DFT results

## La2Si2O7 [P-1]
r²SCAN results
calculated direct gap Eg^dir: 4.84 eV

## Mn4Ni7Si6 [Im-3m]
r²SCAN results
density: 6.43 g cm⁻³
energy relative to competing phases: 62 meV per atom
atomization energy per atom: 4.78 eV/atom
electronic DOS g(EF): 0.31 per eV per atom

## MnCoNiGe [P4/nmm]
r²SCAN results
calculated Eg: 0.00 eV

## Na2Ti4O9 [C2/m]
r²SCAN results
shear modulus: 55 GPa
E-modulus: 144 GPa

## VO(NO3)3 [P21/c], (10-1) surface
r2SCAN+rVV10 results
surface energy σ: 0.14 J/m²

## aluminum diboride [P6/mmm]
r2SCAN+rVV10 results
density: 3.19 g cm⁻³
energy relative to competing phases: 16 meV per atom
atomization energy per atom: 5.50 eV/atom
electronic DOS g(EF): 0.12 per eV per atom
experiment: density 3.19 g/cm³ (hexagonal, X-ray)

## AgMg4In4SnTe12 [C2]
r2SCAN+rVV10 results
ΔEf: -0.54 eV/atom

## iron chromium sulfide [C2/m]
r²SCAN results
density: 4.06 g cm⁻³
energy relative to competing phases: 30 meV per atom
atomization energy per atom: 4.25 eV/atom
experiment: FeCr2S4 (daubreelite, spinel, Fd-3m): density 3.81 g/cm³